With r2SCAN ΔSCF on r2SCAN+rVV10 geometries, we obtain for a surface Si atom (bonded to H and 2 Si, and to C of the adsorbate; 1.4 Å below the adsorbate-free surface's top heavy atom) beside reacted MeCHO (inserted into a surface Si-Si bond) on (OH + H)/Si(100)-(2×1) (one pair per dimer, all OH on one side of the row) (coverage 0.85 per nm²) (remark: other products may be lower) a core-level Si 2p3/2 binding energy (from the vacuum level of the adsorbate-free surface, calibrated to one measured line) of 103.95 eV, a core-level Si 2p3/2 binding-energy shift (relative to the substrate's own line) of 0.38 eV, an initial-state part of the Si 2p3/2 shift (relative to the substrate's own line) of -0.10 eV and a final-state (screening) part of the Si 2p3/2 shift (relative to the substrate's own line) of 0.48 eV.
With PBEsol ΔSCF on r2SCAN+rVV10 geometries, we obtain for a surface Si atom (bonded to 4 O, and to S of the adsorbate; 1.5 Å below the adsorbate-free surface's top heavy atom) beside intact adsorbed EtSH on surface of dried amorphous SiO₂, with exposed Si atoms under strain and 1.4 free OH per square nanometre (coverage 0.69 per nm²) (remark: its lab check passed, but had no case like this; one small patch, and a learned potential made the glass; the surface is metastable, as it has a lower form; at best metastable, as a reacted form is lower) a core-level Si 2p3/2 binding energy (from the vacuum level of the adsorbate-free surface, calibrated to one measured line) of 109.00 eV and a core-level Si 2p3/2 binding-energy shift (relative to the substrate's own line) of 0.42 eV.
With r2SCAN ΔSCF on r2SCAN+rVV10 geometries, we obtain for a surface Si atom (bonded to 3 Co and Si, and to Co of the adsorbate; 0.1 Å above the adsorbate-free surface's top heavy atom) beside reacted Co(CO)3(NO) (split into C2CoNO3 (on Co and Si) and CO (on Co)) on adsorbate-free (111) surface of CoSi₂ with Si/Co/Si as its top three atomic layers (coverage 0.91 per nm²) (remark: its lab check passed, but had no case like this; other products may be lower) a core-level Si 2p3/2 binding energy (from the Fermi level, calibrated to one measured line) of 99.08 eV, a core-level Si 2p3/2 binding-energy shift (relative to the substrate's own line) of -0.31 eV, an initial-state part of the Si 2p3/2 shift (relative to the substrate's own line) of -0.10 eV and a final-state (screening) part of the Si 2p3/2 shift (relative to the substrate's own line) of -0.21 eV.
With RPBE ΔSCF on r2SCAN+rVV10 geometries, we obtain for a surface Si atom (bonded to 4 Ni and Si, and to O of the adsorbate; level with the adsorbate-free surface's top heavy atom) beside intact adsorbed H2O on bare (010) surface of NiSi (space group Pnma, b < a and b < c) (coverage 0.89 per nm²) (remark: its lab check passed, but had no case like this; the thin slab distorts; the surface is metastable, as it has a lower form) a core-level Si 2p3/2 binding energy (from the Fermi level, calibrated to one measured line) of 100.11 eV and a core-level Si 2p3/2 binding-energy shift (relative to the substrate's own line) of 0.43 eV.